Q: What does rVV10 give for W3ReSe7Te [Pm, No. 6]?
A: The E_form is -0.3 eV atom⁻¹.

Q: What does r2SCAN give for a substitutional rhenium impurity at the zinc site (ReZn) in gahnite (zinc aluminate) (1 out of 8) (remark: doubtful: a missing or small moment may come from starting with too little spin, or none)?
A: The cell spin magnetic moment is 0.925 μ_B and the maximum atom-resolved spin moment is 0.652 μ_B.

Q: What does HSE06 give for HfTaNb4N6 [P-6m2]?
A: The bulk modulus K is 342 GPa.

Q: What does PBEsol give for a neutral tungsten monovacancy (VW) (next to 4 Mo and 4 W) in W2Mo [Cmmm, No. 65] (24-atom simulation cell, W-rich chemical potentials)?
A: The defect formation enthalpy ΔH_f is 3.5 eV.

Q: What does HSE06 give for a neutral barium monovacancy (VBa) in BaSnZnSb2 [Cc, No. 9] (30-atom supercell) (remark: doubtful)?
A: The density of electronic states g(E) within roughly 0.4 eV on either side of the Fermi level is 0.166 states/eV per atom.

Task: estimate the r²SCAN+D3(BJ)-ATM result for a neutral indium monovacancy (VIn) (site 2 of 5) in In5Ga2As7 [R3m, No. 160] (supercell size: 42 atoms, reference: pure elements) (remark: doubtful: it includes the strain energy of another functional's geometry).
Answer: defect formation enthalpy ΔH_f 3.8 eV

Q: What does MS0 give for a substitutional calcium impurity at the lanthanum site (CaLa) in LaAlB2O6 [R-3, No. 148] (1 out of 4)?
A: The cell spin magnetic moment is 0.999 μ_B and the maximum atom-resolved spin moment is 0.061 μ_B.

Task: estimate the PBEsol result for a substitutional palladium impurity at the platinum site (PdPt) (site 2 of 2) in IrPt4Ni5 [P4/mmm, No. 123] (12.5% Pd substitution).
Answer: unit-cell parameter a 2.669 Å, lattice parameter c 17.79 Å, average distance from the dopant site to its 12 nearest neighbors 2.628 Å and volume change per atom -0.180 %